Computed values

formula & functional & remark & log10 of an upper bound on the high-pressure rate constant in s⁻¹ at 200 °C & log10 of an upper bound on the high-pressure rate constant in s⁻¹ at 300 °C & log10 of an upper bound on the high-pressure rate constant in s⁻¹ at 400 °C \\
\hline
gas-phase reaction TaCl4(OPh) → TaCl4 + OPh & a collision-limit estimate on r²SCAN-D4//PBE0-D3(BJ) & not checked against measurements & -14.7 & -8.7 & -4.5 \\